Simulation summary

TASK gives Li2TiO2 [R3m, no. 160] a calculated difference between the minimum direct gap and the fundamental gap with the TASK functional of 0.46 eV.

TASK gives Na2ThAs2 [P-3m1, no. 164] a calculated difference between the minimum direct gap and the fundamental gap with the TASK functional of 0.24 eV.

TASK gives ordered In0.25Ga0.5Al0.25S [P3m1, no. 156] a calculated difference between the minimum direct gap and the fundamental gap with the TASK functional of 0.69 eV.

TASK gives SnTa2O6 [P-31m] a calculated difference between the minimum direct gap and the fundamental gap with the TASK functional of 0.38 eV.

TASK predicts that chalcopyrite beryllium silicon nitride has a calculated difference between the minimum direct gap and the fundamental gap with the TASK functional of 0.00 eV.

TASK gives LaCdScO4 [Pnma, no. 62] a calculated difference between the minimum direct gap and the fundamental gap with the TASK functional of 0.10 eV.

TASK predicts that calcium scandate [Fd-3m, no. 227] has a calculated difference between the minimum direct gap and the fundamental gap with the TASK functional of 0.26 eV.

TASK gives ordered CuGaSe0.5S1.5 [C2, no. 5] a calculated difference between the minimum direct gap and the fundamental gap with the TASK functional of 0.00 eV.

TASK gives CdSc2O4 [Pnma, no. 62] a calculated difference between the minimum direct gap and the fundamental gap with the TASK functional of 0.03 eV.

TASK gives actinium nitride [Fm-3m, no. 225] a calculated difference between the minimum direct gap and the fundamental gap with the TASK functional of 0.00 eV.

TASK predicts that MgIn6As4Se4 [F-43m, no. 216] has a calculated difference between the minimum direct gap and the fundamental gap with the TASK functional of 0.00 eV.

TASK gives InAlP2 [I-42d] a calculated difference between the minimum direct gap and the fundamental gap with the TASK functional of 0.00 eV.

TASK predicts that LiBe11NbO13 [P3m1, no. 156] has a calculated difference between the minimum direct gap and the fundamental gap with the TASK functional of 0.60 eV.

TASK gives ZnSnO2 [Cmc21, no. 36] a calculated difference between the minimum direct gap and the fundamental gap with the TASK functional of 0.39 eV.

TASK predicts that ordered Mg0.2Zn0.8O [Imm2, no. 44] has a calculated difference between the minimum direct gap and the fundamental gap with the TASK functional of 0.00 eV.

TASK predicts that spinel cadmium indium sulfide has a calculated difference between the minimum direct gap and the fundamental gap with the TASK functional of 0.14 eV.

TASK predicts that ullmannite-type IrSbS has a calculated difference between the minimum direct gap and the fundamental gap with the TASK functional of 0.18 eV.

TASK gives Sc2WO6 [P42/mnm, no. 136] a calculated difference between the minimum direct gap and the fundamental gap with the TASK functional of 0.00 eV.

TASK gives AuScO2 [R-3m] a calculated difference between the minimum direct gap and the fundamental gap with the TASK functional of 0.33 eV.

TASK predicts that Be2(NH3)B2N2F4 [P1, no. 1] has a calculated difference between the minimum direct gap and the fundamental gap with the TASK functional of 0.66 eV.

TASK gives Mg2ZnP2 [P3m1, no. 156] a calculated difference between the minimum direct gap and the fundamental gap with the TASK functional of 0.48 eV.

TASK gives ZnGe2F6 [P-3] a calculated difference between the minimum direct gap and the fundamental gap with the TASK functional of 0.61 eV.

TASK gives In2AlF9 [P321] a calculated difference between the minimum direct gap and the fundamental gap with the TASK functional of 0.13 eV.

TASK predicts that MgGe2B12 [Imma] has a calculated difference between the minimum direct gap and the fundamental gap with the TASK functional of 0.32 eV.